Within r²SCAN, HfCu₅Zn₇ (Imm2, No. 44) is found to have a shortest Cu–Cu distance of 2.42 Å, a shortest Cu–Zn bond length of 2.45 Å and a shortest Hf–Zn bond length of 2.88 Å.
Within r2SCAN+rVV10, CsCuZrTeSe₂ (Cmcm, No. 63) is found to have a mean atomic volume of 29 Å^3/atom.
Within HSE, Li3Ni3IO8 (R-3m) is found to have a calculated minimum direct band gap of 2.72 eV and a calculated fundamental gap including spin–orbit effects of 2.71 eV.
AgCd₃(CO₃)₄ (C2, No. 5) was studied in r²SCAN, where its mean atomic volume equals 12 Å^3/atom.
Na₃Ca(BO₃)₂ (P3̄m1, No. 164) was studied in r²SCAN, where its shortest B–O bond length equals 1.36 Å, its shortest Ca–O bond length equals 2.31 Å and its shortest Na–O bond length equals 2.33 Å.
Sr₄CuAg₃ (Pmm2, No. 25) was studied in r²SCAN, where its principal component of the electric field gradient at the copper site equals -2.77 ×10²¹ V/m², its ηQ(Cu) equals 0.88, its absolute value of eQV_zz/h at the copper nucleus equals 14.7 MHz and its highest-frequency Cu NQR line equals 8.26 MHz.
Within r2SCAN+U+rVV10, SrAgMnCl₆ (P3̄1c, No. 163) is found to have a ρλ figure of merit along the worst transport axis of 111 ×10⁻¹⁶ Ω m² and a spin polarization of the current of 100 %.
Ag₅Hg₄P₈Cl₅ (C2/m, No. 12) was studied in r²SCAN, where its incompressibility K equals 58.4 GPa.
Within r²SCAN, Ni₂Ge (Pmmn, No. 59) is found to have a reflectance at a wavelength of 450 nm of 45 %, a reflectance at a wavelength of 550 nm of 55 %, a reflectance at a wavelength of 633 nm of 61 % and a reflectance at a wavelength of 650 nm of 61 %.
Within r²SCAN, Ir₂Zn₂Ga (P4/mbm, No. 127) is found to have an ε2^inter(3 eV) of 12 and an ε2^inter(5 eV) of 9.1.
Within r²SCAN, Ni12Sn3Ge (P4/mmm) is found to have a Ge 4s electron count per atom (filled states) of 1.5, an EF-referenced center of mass of the occupied Ge 4s partial DOS of -9.75 eV, a Ge 4p electron count per atom (filled states) of 3.0 and an EF-referenced center of mass of the occupied Ge 4p partial DOS of -4.89 eV.
Ba₄Ga(CN₂)N₃ (P2₁/c, No. 14) was studied in r²SCAN, where its shortest C–N bond length equals 1.23 Å, its shortest Ga–N bond length equals 1.88 Å and its shortest Ba–N bond length equals 2.65 Å.